Calculated properties

trigonal HfNbSn2S8 (hafnium niobium tin sulfide) in P3m1, vanadium substituting for tin (site 2 of 2), 1 in every 6 substituted by r2SCAN+D3(BJ) (remark: doubtful) → density of states within about 0.4 eV of the Fermi level 0.173 states/eV per atom, spin polarisation near the Fermi level -30.07 %, net spin moment of the cell 1.443 μB, largest spin moment on one atom 1.233 μB
tetragonal Ni-Au-Zn compound Ni2AuZn in P4/mmm, neutral gold vacancy (V_{Au}), 32-atom host supercell, chemical potentials taken from the elemental phases by PET-OMat-S (machine-learned potential) → formation energy 1.76 eV
tetragonal MoSi7C8 in I-4m2, bismuth substituting for silicon (Bi_{Si}) (site 2 of 2), 1 in every 14 substituted by PBEsol+SOC → density of states within about 0.4 eV of the Fermi level 0.313 states/eV per atom, net spin moment of the cell 0.032 μB, largest spin moment on one atom 0.016 μB
tetragonal Pt-Ni-Cu compound PtNi2Cu5(100) surface in I4/mmm, d_slab = 3.6 Å by PBEsol → magnetic moment 0.14 μB/atom
tetragonal MgV2O4 (magnesium vanadium oxide) in I41/amd, indium substituting for magnesium (In_{Mg}), 1 in every 4 substituted by PBEsol (remark: not the ground state) → density of states within about 0.4 eV of the Fermi level 0.624 states/eV per atom, spin polarisation near the Fermi level 69.80 %, net spin moment of the cell 16.39 μB, largest spin moment on one atom 1.640 μB
orthorhombic MnRe5Cd2Ge4 (manganese rhenium cadmium germanide) in Cmmm by MACE-MPA-0 (machine-learned potential) (remark: not the ground state) → formation energy 0.36 eV/atom
monoclinic Mg5STeSe3 in Cm by PET-MAD-S 1.6 (machine-learned potential) → shear modulus (Hill average) 17.31 GPa, Young's modulus (Hill average) 46.18 GPa, highest zone-centre vibration of the computed cell 348.4 cm⁻¹, energy of mixing from Mg5SSe4 and Mg5STe4 in the Imm2 structure 7.365 meV/atom, Poisson's ratio (Hill average) 0.334, longitudinal speed of sound in a polycrystal 4.660 km/s
tetragonal Ta-Pt compound TaPt(101) surface in P4/mmm, d_slab = 4.6 Å by MGGAC (remark: doubtful) → density of states within about 0.2 eV of the Fermi level 0.929 states/eV per atom